Chinese purple (BaCuSi<sub>2</sub>O<sub>6</sub>) in I4<sub>1</sub>/acd
functional: r2SCAN
ρ<sub>calc</sub>: 4.18 g cm⁻³
energy relative to competing phases: -1 meV per atom
cohesive energy E<sub>c</sub>: 5.93 eV/atom

La<sub>2</sub>CoBi<sub>4</sub> in P-4m2
functional: r2SCAN
ρ<sub>calc</sub>: 9.20 g cm⁻³
energy relative to competing phases: 93 meV per atom
cohesive energy E<sub>c</sub>: 3.76 eV/atom
electronic density of states at the Fermi level N(E<sub>F</sub>): 0.41 per eV per atom

TlAlSe2 in C2/c
functional: r2SCAN+rVV10
ρ<sub>calc</sub>: 5.83 g cm⁻³
energy relative to competing phases: -67 meV per atom
cohesive energy E<sub>c</sub>: 3.75 eV/atom

Zr3Co5Ni16 in P-43m
functional: r2SCAN
ρ<sub>calc</sub>: 8.61 g cm⁻³
energy relative to competing phases: 95 meV per atom
cohesive energy E<sub>c</sub>: 4.94 eV/atom
electronic density of states at the Fermi level N(E<sub>F</sub>): 0.86 per eV per atom

Al<sub>6</sub>Ge in Fm-3m
functional: r2SCAN
ρ<sub>calc</sub>: 3.08 g cm⁻³
energy relative to competing phases: 206 meV per atom
cohesive energy E<sub>c</sub>: 3.43 eV/atom
electronic density of states at the Fermi level N(E<sub>F</sub>): 0.31 per eV per atom

Li3Sc4Cr3O6(CO3)6 in P-1
functional: r2SCAN
ρ<sub>calc</sub>: 3.31 g cm⁻³
energy relative to competing phases: 25 meV per atom
cohesive energy E<sub>c</sub>: 5.99 eV/atom

TiGeMoS<sub>4</sub> in P-1
functional: r2SCAN+rVV10
ρ<sub>calc</sub>: 4.34 g cm⁻³
energy relative to competing phases: 87 meV per atom
cohesive energy E<sub>c</sub>: 4.89 eV/atom

Ag<sub>2</sub>Ge<sub>2</sub>RuS<sub>5</sub> in Cc
functional: r2SCAN+rVV10
ρ<sub>calc</sub>: 5.36 g cm⁻³
energy relative to competing phases: 133 meV per atom
cohesive energy E<sub>c</sub>: 3.92 eV/atom
electronic density of states at the Fermi level N(E<sub>F</sub>): 0.21 per eV per atom

Mo<sub>2</sub>SiO<sub>6</sub> in P2<sub>1</sub>
functional: r2SCAN
ρ<sub>calc</sub>: 5.06 g cm⁻³
energy relative to competing phases: 37 meV per atom
cohesive energy E<sub>c</sub>: 6.04 eV/atom
electronic density of states at the Fermi level N(E<sub>F</sub>): 0.11 per eV per atom

Sb<sub>4</sub>As<sub>2</sub>Te<sub>3</sub> in P-3m1
functional: r2SCAN+rVV10
ρ<sub>calc</sub>: 6.52 g cm⁻³
energy relative to competing phases: 41 meV per atom
cohesive energy E<sub>c</sub>: 2.79 eV/atom
electronic density of states at the Fermi level N(E<sub>F</sub>): 0.03 per eV per atom

BaMgSn<sub>2</sub>Se<sub>6</sub> in P2<sub>1</sub>/c
functional: r2SCAN
ρ<sub>calc</sub>: 5.29 g cm⁻³
energy relative to competing phases: 51 meV per atom
cohesive energy E<sub>c</sub>: 3.54 eV/atom

Cr<sub>5</sub>C<sub>2</sub>Se in Cmmm
functional: r2SCAN
ρ<sub>calc</sub>: 5.83 g cm⁻³
energy relative to competing phases: 118 meV per atom
cohesive energy E<sub>c</sub>: 4.46 eV/atom
electronic density of states at the Fermi level N(E<sub>F</sub>): 0.36 per eV per atom

RaHfO3 in Pm-3m
functional: r2SCAN
ρ<sub>calc</sub>: 10.01 g cm⁻³
energy relative to competing phases: -55 meV per atom
cohesive energy E<sub>c</sub>: 6.84 eV/atom

FeCoAu<sub>2</sub> in I4/mmm
functional: r2SCAN
ρ<sub>calc</sub>: 14.26 g cm⁻³
energy relative to competing phases: 261 meV per atom
cohesive energy E<sub>c</sub>: 3.91 eV/atom
electronic density of states at the Fermi level N(E<sub>F</sub>): 0.42 per eV per atom

Ge<sub>2</sub>Si in P-1
functional: r2SCAN
ρ<sub>calc</sub>: 4.39 g cm⁻³
energy relative to competing phases: 7 meV per atom
cohesive energy E<sub>c</sub>: 4.14 eV/atom

Mg<sub>2</sub>Nb<sub>3</sub>W<sub>5</sub> in P4/nmm
functional: r2SCAN
ρ<sub>calc</sub>: 11.64 g cm⁻³
energy relative to competing phases: 23 meV per atom
electronic density of states at the Fermi level N(E<sub>F</sub>): 0.43 per eV per atom

BaTi<sub>2</sub>Se<sub>5</sub> in P-1
functional: r2SCAN
ρ<sub>calc</sub>: 4.59 g cm⁻³
energy relative to competing phases: 87 meV per atom
cohesive energy E<sub>c</sub>: 4.51 eV/atom

Nb3AlC in Cmcm
functional: r2SCAN
ρ<sub>calc</sub>: 7.01 g cm⁻³
energy relative to competing phases: 5 meV per atom
cohesive energy E<sub>c</sub>: 6.62 eV/atom
electronic density of states at the Fermi level N(E<sub>F</sub>): 0.41 per eV per atom

Mn<sub>4</sub>Ni<sub>2</sub>As in P4/mmm
functional: r2SCAN
ρ<sub>calc</sub>: 6.60 g cm⁻³
energy relative to competing phases: 100 meV per atom
cohesive energy E<sub>c</sub>: 3.81 eV/atom
electronic density of states at the Fermi level N(E<sub>F</sub>): 0.34 per eV per atom

Zn<sub>5</sub>FeScO<sub>8</sub> in R3m
functional: r2SCAN+U
ρ<sub>calc</sub>: 5.26 g cm⁻³
energy relative to competing phases: 16 meV per atom

Fe<sub>3</sub>Al in Pm-3n
functional: r2SCAN
ρ<sub>calc</sub>: 6.57 g cm⁻³
energy relative to competing phases: 81 meV per atom
cohesive energy E<sub>c</sub>: 4.50 eV/atom
electronic density of states at the Fermi level N(E<sub>F</sub>): 0.50 per eV per atom
experimental value: Fe3Al (DO_3, Fm-3m): density 6750 kg/m³, or 6.75 g/cm³

MgZn2Be2Te5 in Pc
functional: r2SCAN+rVV10
ρ<sub>calc</sub>: 5.06 g cm⁻³
energy relative to competing phases: 25 meV per atom
cohesive energy E<sub>c</sub>: 3.13 eV/atom

GdZn3O4 in P21/m
functional: r2SCAN
ρ<sub>calc</sub>: 6.53 g cm⁻³
energy relative to competing phases: 78 meV per atom
cohesive energy E<sub>c</sub>: 4.58 eV/atom
electronic density of states at the Fermi level N(E<sub>F</sub>): 0.02 per eV per atom

VCoPd<sub>5</sub>Te<sub>2</sub> in I4mm
functional: r2SCAN
ρ<sub>calc</sub>: 9.33 g cm⁻³
energy relative to competing phases: 80 meV per atom
cohesive energy E<sub>c</sub>: 4.07 eV/atom
electronic density of states at the Fermi level N(E<sub>F</sub>): 0.68 per eV per atom

MgRu in P6<sub>3</sub>/mmc
functional: r2SCAN
ρ<sub>calc</sub>: 6.31 g cm⁻³
energy relative to competing phases: 221 meV per atom
cohesive energy E<sub>c</sub>: 3.90 eV/atom
electronic density of states at the Fermi level N(E<sub>F</sub>): 0.76 per eV per atom

V9TlSn2 in P-3c1
functional: r2SCAN
ρ<sub>calc</sub>: 7.77 g cm⁻³
energy relative to competing phases: 57 meV per atom
cohesive energy E<sub>c</sub>: 4.26 eV/atom
electronic density of states at the Fermi level N(E<sub>F</sub>): 0.59 per eV per atom

Co6GeSi in P4/mmm
functional: r2SCAN
ρ<sub>calc</sub>: 8.58 g cm⁻³
energy relative to competing phases: 15 meV per atom
cohesive energy E<sub>c</sub>: 4.74 eV/atom
electronic density of states at the Fermi level N(E<sub>F</sub>): 0.46 per eV per atom

Ca<sub>2</sub>La<sub>3</sub>Ge<sub>5</sub> in P2<sub>1</sub>/c
functional: r2SCAN
ρ<sub>calc</sub>: 5.42 g cm⁻³
energy relative to competing phases: 28 meV per atom
cohesive energy E<sub>c</sub>: 4.40 eV/atom
electronic density of states at the Fermi level N(E<sub>F</sub>): 0.23 per eV per atom

Y<sub>2</sub>NbS<sub>5</sub> in P-3
functional: r2SCAN+rVV10
ρ<sub>calc</sub>: 3.84 g cm⁻³
energy relative to competing phases: 73 meV per atom
cohesive energy E<sub>c</sub>: 5.76 eV/atom
electronic density of states at the Fermi level N(E<sub>F</sub>): 0.41 per eV per atom

half-Heusler LiInSn
functional: r2SCAN+rVV10
ρ<sub>calc</sub>: 5.32 g cm⁻³
energy relative to competing phases: -42 meV per atom
cohesive energy E<sub>c</sub>: 2.86 eV/atom
electronic density of states at the Fermi level N(E<sub>F</sub>): 0.02 per eV per atom

ZrSnGe in P2<sub>1</sub>/m
functional: r2SCAN
ρ<sub>calc</sub>: 6.50 g cm⁻³
energy relative to competing phases: 104 meV per atom
cohesive energy E<sub>c</sub>: 4.76 eV/atom
electronic density of states at the Fermi level N(E<sub>F</sub>): 0.23 per eV per atom

CuPdCl<sub>4</sub> in P2<sub>1</sub>/c
functional: r2SCAN+rVV10
ρ<sub>calc</sub>: 4.07 g cm⁻³
cohesive energy E<sub>c</sub>: 3.02 eV/atom